First-principles data

GGA-PBEsol predicts that barium magnesium nitride (Ba$_3$MgN) (#221) has an average DOS within approximately ±0.2 eV of the Fermi level of 1.036 states/eV per atom, a G$_H$ of 16.56 GPa, an aggregate Young's modulus Y (VRH) of 41.60 GPa, a second-order elastic constant C$_{11}$ of 48.96 GPa, a second-order elastic constant C$_{12}$ of 18.14 GPa and a second-order elastic constant C$_{44}$ of 17.38 GPa.
GGA-PBEsol gives the Ti-Cu-Al compound TiCu$_4$Al (#216) a theoretical band gap E$_g$ of 0.0 eV.
LAK gives Mg8Cu2AlZn (P422) (remark: doubtful: it includes the strain energy of another functional's geometry) an alloy formation enthalpy from the I422 parent compounds Mg$_4$CuZn and Mg$_4$CuAl of 1.153 meV atom⁻¹.
r2SCAN meta-GGA predicts that CuGa$_2$S$_3$Br (#8) has a lattice parameter a of 12.49 Å, a b-axis length of 3.700 Å, a cell length c of 6.635 Å, a mass per unit volume of 4.155 g/cm3, an average nearest-neighbor distance of 2.280 Å and a conventional unit cell angle β of 98.89 deg.